1. Cr2Se3 in R-3, #148, +1.5% uniaxial strain along [0001]: SevenNet-0 (machine-learned potential) energy relative to the unstrained cell 0.805 meV/atom, uniaxial stress, positive in tension 0.850 GPa
2. SnSi5Ge6 in C2, #5, -2% biaxial strain in the (010) plane: PET-MAD-S 1.6 (machine-learned potential) energy relative to the unstrained cell 6.785 meV/atom, mean in-plane stress, positive in tension -2.535 GPa
3. SiSn in F-43m, +2% uniaxial strain along [111]: revPBE energy relative to the unstrained cell 3.619 meV/atom, uniaxial stress, positive in tension 1.995 GPa
4. ZrSiS in P4/nmm, -0.8% uniaxial strain along [100]: DFT-PBE energy relative to the unstrained cell 0.781 meV/atom, uniaxial stress, positive in tension -1.761 GPa